Within M08-HX, Li2TiF6 (P42/mnm) (at 9 GPa) is found to have a calculated smallest direct gap of 10.86 eV.
C$_{10}$H$_{14}$O$_4$Pt (#2) was studied in mBJ (remark: doubtful), where its hole mass (harmonic mean over directions) equals 2.857 m_e.
HfWO5 (Pm) was studied in mBJ (remark: doubtful), where its electron effective mass equals 1.40 m_e.
Within WC, LiVC$_2$O$_6$ (#148) is found to have a magnetic moment of 0.2 μB/atom.
1T-HfS2 (P-3m1) was studied in r2SCAN+D3(BJ), where its volume equals 22 Å³/atom.
V8Cr (I4/mmm) was studied in rVV10, where its density of states within about 0.2 eV of the Fermi level equals 1.632 states/eV per atom.
MgPb$_3$S$_3$Se (#160) ((0001) biaxial strain, ε = +3%) was studied in DFT-PBEsol, where its onset of strong absorption (10 per μm) equals 1.831 eV, its reflectance at 589 nm equals 47.12 %, its refractive index at 589 nm equals 5.257, its extinction coefficient at 589 nm equals 0.783, its refractive index at 193 nm equals 1.260 and its extinction coefficient at 193 nm equals 1.605.
Within HSEsol, Nb$_{10}$W (#12) is found to have a volume of 17 Å³/atom.
Within MS0, Mg$_2$LaBiO$_6$ (#146) is found to have a volume of 13 Å³/atom.
Within DFT-HSE06, MoCo$_4$Al$_5$ (#123) ((001) biaxial strain, ε = +1.2%) is found to have a calculated band gap of 0.0 eV.
Within SevenNet-l3i5 (machine-learned potential), NbRu$_5$CuAl$_5$ (#119) (remark: without LO-TO splitting) is found to have a highest zone-center phonon of 325 cm-1.
Within DFT-PBEsol, MoPd$_4$ (#87) is found to have a volume of 14 Å³/atom.